Crystal & Symmetry & System & Method & Remark & Result \\
\hline
ordered Mn$_{2}$Ga$_{0.5}$Al$_{2.5}$ & C2/m, No. 12 & - & DFT-r2SCAN & - & G 68 GPa; Young's modulus 165 GPa \\
Ag$_{3}$Li$_{2}$O$_{6}$Re & C2/m, No. 12 & - & DFT-HSE06 & - & net spin moment 0.0 μ_B/atom \\
Bi$_{3}$Cl$_{16}$Li$_{3}$PbZn & P-4, No. 81 & - & r2SCAN+rVV10 & - & net spin moment 0.0 μ_B/atom \\
Se$_{6}$Si$_{2}$SnZr & Pc, No. 7 & - & r2SCAN+rVV10 & - & cell volume per atom 25 Å³/atom \\
Al$_{8}$Li$_{4}$N$_{16}$Nb$_{3}$V & P2$_{1}$, No. 4 & (10-1) face & DFT-r2SCAN & - & γ$_{surf}$ 1.7 J/m^2 \\
HfN$_{4}$TaTi$_{2}$ & I4/mmm, No. 139 & - & DFT-r2SCAN & - & bulk modulus B$_{0}$ 305 GPa \\
ordered CaPbZr$_{0.5}$Ti$_{1.5}$O$_{6}$ & P1, No. 1 & (001) face & DFT-r2SCAN & may be polar & γ$_{surf}$ 1.2 J/m^2 \\
B$_{15}$Bi$_{7}$Mg$_{5}$O$_{40}$Si & P1, No. 1 & - & DFT-HSE06 & - & cell volume per atom 10 Å³/atom \\